DFT results

Crystal	Space group	Case	Theory	Remark	Mean atomic volume [Å³ per atom]
Au3Rb2Cs	P4/mmm, tetragonal	-	r2SCAN	-	35.9
MoBa3O6	C2/m, monoclinic	(010)-plane biaxial strain: +2%	r2SCAN	-	17.2
AlPtRuTi	P4mm, tetragonal	-	vdW-DF-cx	-	14.5
CrIn4	Im-3m	-	MACE-MPA-0 (machine-learned potential)	-	25.2
Ba2MgP2	Cmc21	-	vdW-DF3-opt2	-	30.1
Nb4Ni	Fmmm	at 12 GPa	LDA	-	15.0
Pt2Mn	Immm, orthorhombic	-	HSE06	not the ground state	15.4
GaMnF6	R-3, rhombohedral	-	CHGNet 0.3.0 (machine-learned potential)	-	12.7